DFT results

nickel monoaluminide (space group Pm-3m, No. 221), Mo_Al defect by DFT-r2SCAN (remark: not checked against measurements) => formation energy relative to the most stable Mo site in the extreme Ni-rich limit, where a native defect has zero formation energy 0.00 eV, formation energy relative to the most stable Mo site in the extreme Al-rich limit, where a native defect has zero formation energy 1.25 eV, defect formation energy relative to the lowest-energy Mo site, with chemical potentials halfway between their extremes 0.23 eV
cobalt disilicide (space group Fm-3m, No. 225), Mo_Si defect by RPBE (remark: not checked against measurements) => formation energy relative to the most stable Mo site in the extreme Co-rich limit, where a native defect has zero formation energy 0.12 eV, formation energy relative to the most stable Mo site in the extreme Si-rich limit, where a native defect has zero formation energy 0.57 eV, defect formation energy relative to the lowest-energy Mo site, with chemical potentials halfway between their extremes 0.35 eV
nickel monosilicide (space group Pnma, No. 62), Mo_Si defect by RPBE (remark: not checked against measurements) => formation energy relative to the most stable Mo site in the extreme Ni-rich limit, where a native defect has zero formation energy 0.26 eV, formation energy relative to the most stable Mo site in the extreme Si-rich limit, where a native defect has zero formation energy 4.01 eV, defect formation energy relative to the lowest-energy Mo site, with chemical potentials halfway between their extremes 2.14 eV
cobalt monosilicide (space group P2_13, No. 198), Mo_Co defect by RPBE (remark: not checked against measurements) => formation energy relative to the most stable Mo site in the extreme Co-rich limit, where a native defect has zero formation energy 1.44 eV, formation energy relative to the most stable Mo site in the extreme Si-rich limit, where a native defect has zero formation energy 0.00 eV, defect formation energy relative to the lowest-energy Mo site, with chemical potentials halfway between their extremes 0.00 eV
titanium disilicide (space group Fddd, No. 70), Mo_Si defect, a < b < c axis setting by DFT-PBEsol (remark: not checked against measurements) => formation energy relative to the most stable Mo site in the extreme Ti-rich limit, where a native defect has zero formation energy 0.67 eV, formation energy relative to the most stable Mo site in the extreme Si-rich limit, where a native defect has zero formation energy 5.97 eV, defect formation energy relative to the lowest-energy Mo site, with chemical potentials halfway between their extremes 3.32 eV